Calculated properties

r2SCAN meta-GGA run on melt-quenched amorphous InGaZnO4 (quench rate 3 K/ps), In atom (with a share of the trapped electrons; neighbours O at 2.14, 2.31 and 2.35 Å; nearest metal Zn at 2.77 Å; 2.56 Å from the defect) at interstitial H (charge -1; as a hydroxyl; nearest metals Ga at 2.4 Å, In at 2.6 Å, Ga at 2.7 Å, Ga at 2.9 Å and Zn at 3.1 Å) (remark: such values missed their lab check, which had only other elements; a learned potential made the glass; metals trap two of the electrons, and in HSE06 such forms are almost never as stable as charge +1) finished: quadrupole coupling constant C_Q of ¹¹⁵In = -283 MHz, quadrupolar asymmetry = 0.65